| formula | symmetry | theory | result |
|---|---|---|---|
| sulphotsumoite (Bi3Te2S) | - | r2SCAN+rVV10 | magnetic moment 0.00 μB/atom |
| ZnBeSe2 | I-42d | r2SCAN+rVV10 | mass density 4.93 g cm⁻³; energy above the convex hull of competing phases 9 meV per atom; cohesion energy 3.62 eV/atom |